First-principles data

Calculations on rhombohedral CsBeCl3 (space group R-3c) with r2SCAN+rVV10 yield a ΔH_f of -1.93 eV per atom. Calculations on orthorhombic Y6NiAl2 (space group Immm) with r2SCAN meta-GGA yield a ρ of 4.48 g cm⁻³, an atomization energy per atom of 4.37 eV per atom and a density of states at the Fermi level of 0.66 per eV per atom.